Computed values

Q: What does G0W0 with spin-orbit coupling give for LiBaAgS2 in P3m1?
A: The theoretical bandgap energy is 2.88 eV.

Task: estimate the DFT-r2SCAN result for CsCl-type CaHg in Pm-3m.
Answer: mass per unit volume 7.55 g cm⁻³, decomposition energy ΔE$_d$ (compound minus competing phases) -86 meV/atom, cohesive energy (E$_{coh}$) 1.88 eV per atom and DOS(E$_F$) 0.54 per eV per atom

Task: estimate the r2SCAN, for the best-conducting or the mean polarisation result for Ni$_2$AlGe in Fm$\bar{3}$m (remark: above a zero of ε1 at 1.41 eV that is too damped to count).
Answer: lowest plasmon energy (best-conducting or mean polarization) 19.59 eV

Task: estimate the DFT-r2SCAN result for Cs3Tl4Ca2Cl11 in Imm2.
Answer: mass per unit volume 3.87 g cm⁻³, decomposition energy ΔE$_d$ (compound minus competing phases) 47 meV/atom and cohesive energy (E$_{coh}$) 3.40 eV per atom